Simulation summary

* InLi2Cl3 [Immm]: optB86b-vdW harmonic average of the effective mass of holes over crystal directions 0.738 m_e